When 3C-SiC:S (F-43m, [S] = 1.5×10²¹ cm⁻³, 3.12% of Si sites) (neutral dopants in a periodic supercell, lattice constants fixed at the undoped r2SCAN values, 3m site symmetry, without SOC) is calculated with HSE06 on r2SCAN geometries (remark: not checked against measurements; other states lie between the host-like edges), the computed change in E_g with doping (host-like valence edge to host-like conduction edge) is 0.131 eV and the energy separation of filled and empty bands in the doped crystal at the calculated k-points is 0.766 eV.
We ran LAK on r2SCAN geometries on 3C-SiC:Be (F-43m, [Be] = 3.0×10²¹ cm⁻³, 6.25% of Si sites) (neutral dopants in a periodic supercell, lattice constants fixed at the undoped r2SCAN values, -43m site symmetry, without SOC) (remark: the same calculation in HSE06 missed its lab check; another form is close in energy, and other methods may prefer it) and found that its computed change in E_g with doping (host-like valence edge to host-like conduction edge) is -0.043 eV.
When InAs (F-43m) with Sn on 6.25% of the As sites (1.1×10²¹ cm⁻³) (periodic array of neutral dopants, at the undoped r2SCAN+rVV10 lattice, no spin-orbit coupling) is calculated with HSE06 on r2SCAN geometries (remark: this method missed its lab check), the computed change in E_g with doping (host-like valence edge to host-like conduction edge) is -0.122 eV.
We ran LAK on r2SCAN geometries on Zn2SnO4 (P4122) with Ce on 12.5% of the Sn sites (1.5×10²¹ cm⁻³) (periodic array of neutral dopants, at the undoped r2SCAN lattice, no spin-orbit coupling) (remark: the same calculation in HSE06 missed its lab check; other states lie between the host-like edges) and found that its computed change in E_g with doping (host-like valence edge to host-like conduction edge) is 0.201 eV.
We ran r2SCAN on GaN (P63mc) with Mn on 2.78% of the Ga sites (1.2×10²¹ cm⁻³) (periodic array of neutral dopants, at the undoped r2SCAN lattice, site symmetry 3m, no spin-orbit coupling) (remark: not checked against measurements) and found that its computed change in E_g with doping (host-like valence edge to host-like conduction edge) is 0.133 eV.
We ran HSE06 on r2SCAN geometries on cubic SrTiO3 (Pm-3m) with Sn on 6.25% of the Ti sites (1.0×10²¹ cm⁻³) (periodic array of neutral dopants, at the undoped r2SCAN lattice, no spin-orbit coupling) (remark: this method missed its lab check; forms that distort the whole host were lower) and found that its computed change in E_g with doping (host-like valence edge to host-like conduction edge) is 0.093 eV.
When heavily Tl-doped In2O3 (Ia-3) with 1.56% substitution on the In sublattice (4.8×10²⁰ cm⁻³) (charge-neutral periodic doping, site bonded to 6 oxygen atoms, cell fixed to the undoped r2SCAN lattice, dopant site symmetry 2, no spin-orbit interaction) is calculated with r2SCAN (remark: the same calculation in HSE06 missed its lab check; another form is close in energy, and other methods may prefer it; other states lie between the host-like edges), the computed change in E_g with doping (host-like valence edge to host-like conduction edge) is -0.039 eV.
We ran r2SCAN on InGaZnO4:Sc (R3m) at a doping concentration of 7.7×10²⁰ cm⁻³ (6.25% of Zn replaced) (Ga and Zn on separate crystal planes, periodically arranged neutral dopants, cell fixed to the undoped r2SCAN one, spin-orbit interaction omitted) (remark: the same calculation in HSE06 missed its lab check) and found that its computed change in E_g with doping (host-like valence edge to host-like conduction edge) is 0.078 eV.
When cubic SrTiO3 (Pm-3m) with Ge on 3.7% of the Ti sites (6.2×10²⁰ cm⁻³) (periodic array of neutral dopants, at the undoped r2SCAN lattice, no spin-orbit coupling) is calculated with TASK on r2SCAN geometries (remark: the same calculation in HSE06 missed its lab check), the computed change in E_g with doping (host-like valence edge to host-like conduction edge) is 0.010 eV.
When niobium-doped α-Ga2O3 (R-3c), 3.12% Ga-site substitution, 1.3×10²¹ cm⁻³ (neutral dopants in a periodic supercell, undoped r2SCAN lattice parameters, without SOC) is calculated with HSE06 on r2SCAN geometries (remark: this method missed its lab check; other states lie between the host-like edges), the computed change in E_g with doping (host-like valence edge to host-like conduction edge) is 0.139 eV.
We ran TASK on r2SCAN geometries on β-Ga2O3 (space group C2/m) doped with 1.6×10²¹ cm⁻³ Se (4.17% substitution on the Ga sublattice) (neutral dopant in a periodic supercell, site coordinated by 4 O, undoped r2SCAN lattice parameters, C_s site symmetry, without SOC) (remark: not checked against measurements; another form is close in energy, and other methods may prefer it; other states lie between the host-like edges) and found that its computed change in E_g with doping (host-like valence edge to host-like conduction edge) is 0.244 eV.
When the F-43m AlAs host with carbon incorporated at 1.56% of the aluminum lattice positions (3.4×10²⁰ cm⁻³) (neutral dopants in a periodic supercell, undoped r2SCAN lattice parameters, without SOC) is calculated with TASK on r2SCAN geometries (remark: not checked against measurements; other states lie between the host-like edges), the computed change in E_g with doping (host-like valence edge to host-like conduction edge) is -0.034 eV.
We ran r2SCAN on ZnO (P63mc) with Br on 1.39% of the O sites (5.9×10²⁰ cm⁻³) (periodic array of neutral dopants, at the undoped r2SCAN lattice, no spin-orbit coupling) (remark: the same calculation in HSE06 missed its lab check) and found that its computed change in E_g with doping (host-like valence edge to host-like conduction edge) is 0.008 eV.
When crystalline InAlP2 (P-4m2) with 3.4×10²⁰ cm⁻³ of Sn impurities at 3.12% In-site occupancy (ordered alloy, periodic dopants in charge state q = 0, undoped lattice parameters from r2SCAN, w/o SOC) is calculated with LAK on r2SCAN geometries (remark: not checked against measurements; its carriers are neither clearly free nor bound), the computed change in E_g with doping (host-like valence edge to host-like conduction edge) is -0.020 eV.
When InAlP2 (P-4m2) with Mg on 12.5% of the In sites (1.4×10²¹ cm⁻³) (ordered alloy, periodic array of neutral dopants, at the undoped r2SCAN lattice, no spin-orbit coupling) is calculated with TASK on r2SCAN geometries (remark: the same calculation in HSE06 missed its lab check; the band edge that is followed isn't the host's outermost in this method), the computed change in E_g with doping (host-like valence edge to host-like conduction edge) is 0.054 eV.
When rutile-phase GeO2 (space group P42/mnm) with 4.17% of the Ge atoms replaced by Zr (1.5×10²¹ cm⁻³) (neutral dopants in a periodic supercell, undoped r2SCAN lattice parameters, without SOC) is calculated with TASK on r2SCAN geometries (remark: the same calculation in HSE06 missed its lab check), the computed change in E_g with doping (host-like valence edge to host-like conduction edge) is 0.236 eV.
When the F-43m GaSb host with cadmium incorporated at 1.56% of the gallium lattice positions (2.7×10²⁰ cm⁻³) (periodic doping, neutral charge state, lattice vectors held at pristine r2SCAN+rVV10 values, SOC off) is calculated with r2SCAN (remark: the same calculation in HSE06 missed its lab check), the computed change in E_g with doping (host-like valence edge to host-like conduction edge) is -0.027 eV.
When Zn2SnO4 (P4122) with 12.5% Ta substitution for Sn (1.5×10²¹ cm⁻³) (neutral dopants in a periodic supercell, undoped r2SCAN lattice parameters, without SOC) is calculated with HSE06 on r2SCAN geometries (remark: this method missed its lab check), the computed change in E_g with doping (host-like valence edge to host-like conduction edge) is 0.008 eV.
When 2H-phase MoTe2 (P63/mmc) with 4.17% Os-for-Mo substitution (dopant concentration 5.4×10²⁰ cm⁻³) (bulk van der Waals crystal, ordered neutral dopants, lattice fixed at undoped-host r2SCAN+rVV10 values, mm2 (C2v) site, without spin-orbit coupling) is calculated with HSE06 on r2SCAN+rVV10 geometries (remark: not checked against measurements; other states lie between the host-like edges), the computed change in E_g with doping (host-like valence edge to host-like conduction edge) is 0.068 eV and the energy separation of filled and empty bands in the doped crystal at the calculated k-points is 0.817 eV.